Calculated properties

NdNi5Sn [P63/mmc] was studied in r²SCAN, where its 5p-projected electron count per Sn site in the occupied bands equals 2.9 and its occupied Sn 5p band center relative to the Fermi level equals -3.71 eV. LaYNi2 [Pmc21] was studied in r²SCAN, where its bare Drude plasma energy equals 2.78 eV, its unscreened plasma energy (minimum over polarisation directions) equals 2.34 eV, its energy of the lowest plasmon mode equals 12.21 eV, its −Re(ε)/Im(ε) at a wavelength of 633 nm equals 0.02, its absorptance averaged over the solar spectrum in the opaque limit equals 40 % and its visible transmittance T_vis at a film thickness of 10 nm equals 22 %. Sr3Pd7Cu2 [R-3m] was studied in r²SCAN (remark: metallic, and in good metals electrons carry most of the heat), where its ratio of bulk modulus to shear modulus equals 2.64, its longitudinal sound velocity equals 4.25 km/s, its speed of sound (transverse waves) equals 2.13 km/s, its mean sound speed equals 2.39 km/s, its T_Debye equals 267 K and its theoretical minimum κL equals 0.67 W/m-K. C15H16AlN3O [P-1] was studied in HSE, where its computed minimum direct band gap equals 3.06 eV and its computed band gap with SOC equals 3.02 eV.